First-principles data

* amorphous SiO2 with 4.1 OH per nm², butanethiol adsorbed, 1.45 nm² cell: r2SCAN+rVV10 (remark: one patch of a glass that a learned potential made; the slab has a lower form) nearest-neighbour distance from the molecule's S to surface H 2.17 angstrom, net Bader charge on the adsorbed molecule 0.09 e